{"formula": "La₈Be₇AlGe₄Si₄", "sg": "No. 186", "xc": "r2SCAN", "atomic volume [Å³ per atom]": 21.1}
{"formula": "Zr6AlGe", "sg": "Cm", "xc": "r2SCAN", "atomic volume [Å³ per atom]": 21.1}